cubic boron monoarsenide, diffusion of B-site La via B vacancies, path: the lowest for long-range travel, charge -3 by DFT-PBEsol (remark: not checked against measurements) → lowest eigenvalue of the saddle-point elastic dipole tensor relative to the orientation-averaged ground state (positive for lattice expansion) -5.3 eV, intermediate principal value of the saddle-point elastic dipole tensor relative to the orientation-averaged ground state (positive = expansive) -2.4 eV, ΔP$_{max}$, largest principal elastic dipole of the transition state after subtracting the orientation-averaged ground-state dipole (positive for dilatation of the crystal) 3.0 eV
zircon-type ZrSiO$_{4}$, interstitial Cu diffusion, path: the lowest for long-range travel along one line, charge +2 by DFT-HSE06 (remark: the supercell may bias an open shell's anisotropy; not checked against measurements) → lowest eigenvalue of the saddle-point elastic dipole tensor relative to the orientation-averaged ground state (positive for lattice expansion) -0.3 eV, intermediate principal value of the saddle-point elastic dipole tensor relative to the orientation-averaged ground state (positive = expansive) 1.5 eV, ΔP$_{max}$, largest principal elastic dipole of the transition state after subtracting the orientation-averaged ground-state dipole (positive for dilatation of the crystal) 2.0 eV
MgO (Fm-3m), Pd migration by the interstitial mechanism, path: the lowest for long-range travel, charge +2 by DFT-r2SCAN (remark: a doubtful electronic state; not checked against measurements) → lowest eigenvalue of the saddle-point elastic dipole tensor relative to the orientation-averaged ground state (positive for lattice expansion) -5.1 eV, intermediate principal value of the saddle-point elastic dipole tensor relative to the orientation-averaged ground state (positive = expansive) -0.8 eV, ΔP$_{max}$, largest principal elastic dipole of the transition state after subtracting the orientation-averaged ground-state dipole (positive for dilatation of the crystal) 1.5 eV
BN (F-43m), S migration by the interstitial mechanism, path: the lowest for long-range travel, charge 0 by DFT-r2SCAN (remark: not checked against measurements) → lowest eigenvalue of the saddle-point elastic dipole tensor relative to the orientation-averaged ground state (positive for lattice expansion) -24.6 eV, intermediate principal value of the saddle-point elastic dipole tensor relative to the orientation-averaged ground state (positive = expansive) 5.1 eV, ΔP$_{max}$, largest principal elastic dipole of the transition state after subtracting the orientation-averaged ground-state dipole (positive for dilatation of the crystal) 16.9 eV
zinc-blende SiGe (F-43m), Mn migration by the interstitial mechanism, an ordered alloy, path: the lowest for long-range travel, charge 0 by DFT-r2SCAN (remark: an unconfirmed saddle; not checked against measurements) → lowest eigenvalue of the saddle-point elastic dipole tensor relative to the orientation-averaged ground state (positive for lattice expansion) 1.8 eV, intermediate principal value of the saddle-point elastic dipole tensor relative to the orientation-averaged ground state (positive = expansive) 2.5 eV, ΔP$_{max}$, largest principal elastic dipole of the transition state after subtracting the orientation-averaged ground-state dipole (positive for dilatation of the crystal) 3.5 eV
rutile tin(IV) oxide, interstitial N diffusion, path: the lowest for long-range travel along one line, charge +1 by DFT-r2SCAN (remark: a change of spin could lower the barrier; a rival form or path lies close; the supercell may bias an open shell's anisotropy; not checked against measurements) → lowest eigenvalue of the saddle-point elastic dipole tensor relative to the orientation-averaged ground state (positive for lattice expansion) -8.2 eV, intermediate principal value of the saddle-point elastic dipole tensor relative to the orientation-averaged ground state (positive = expansive) -7.1 eV, ΔP$_{max}$, largest principal elastic dipole of the transition state after subtracting the orientation-averaged ground-state dipole (positive for dilatation of the crystal) 1.1 eV
theta-aluminium oxide (C2/m), interstitial K diffusion, path: the lowest for long-range travel along one line, charge +1 by DFT-PBEsol (remark: not checked against measurements) → lowest eigenvalue of the saddle-point elastic dipole tensor relative to the orientation-averaged ground state (positive for lattice expansion) -22.1 eV, intermediate principal value of the saddle-point elastic dipole tensor relative to the orientation-averaged ground state (positive = expansive) 8.5 eV, ΔP$_{max}$, largest principal elastic dipole of the transition state after subtracting the orientation-averaged ground-state dipole (positive for dilatation of the crystal) 16.7 eV
zinc-blende InP (F-43m), Pd migration by the interstitial mechanism, path: the lowest for long-range travel, charge 0 by DFT-r2SCAN (remark: this method missed its lab check) → lowest eigenvalue of the saddle-point elastic dipole tensor relative to the orientation-averaged ground state (positive for lattice expansion) -1.7 eV, intermediate principal value of the saddle-point elastic dipole tensor relative to the orientation-averaged ground state (positive = expansive) 0.1 eV, ΔP$_{max}$, largest principal elastic dipole of the transition state after subtracting the orientation-averaged ground-state dipole (positive for dilatation of the crystal) 2.3 eV